With DFT (r2SCAN), we obtain for Sr2AuO3 [Immm] a computed E_g (with SOC) of 0.00 eV.

Calculations on tetragonal Sr2NiIr3Ge4 [P-4m2] with DFT (r2SCAN) yield a computed E_g (with SOC) of 0.00 eV.

Calculations on tetragonal Ag3Au4In [I4/mmm] with DFT (r2SCAN) yield a computed E_g (with SOC) of 0.00 eV.

With DFT (r2SCAN), we obtain for tetragonal Pd6SnBi [P4/mmm] a computed E_g (with SOC) of 0.00 eV.